Calculated properties

| crystal | case | method | remark | result |
|---|---|---|---|---|
| H-covered Si(001)-2×1 with unrebonded SB steps | reaction PH3(g) + H* → PH2* + H2(g) (exchange with a surface group; the two bonds swap partners) at a surface Si atom at a step's edge, A = 4.73 nm² per surface cell | ωB97M-V//r²SCAN+rVV10 | not checked against measurements | adsorption energy before reaction (negative if bound) -0.27 eV; reaction energy (from the separated reactants to the separated products) -0.06 eV; reaction energy (from the separated reactants to the adsorbed products, before desorption) -0.12 eV; desorption energy of the gaseous product 0.06 eV |
| α-cristobalite SiO2(101) with 4.9 single silanols per nm² | reaction O-H* + BCl3 → O-BCl2* + HCl (first ligand exchange), 1.63 nm² cell | HSE06-D3(BJ)//r²SCAN+rVV10 | not checked against measurements | adsorption energy before reaction (negative if bound) -0.74 eV; reaction energy (from the separated reactants to the separated products, at the best site found) -0.71 eV |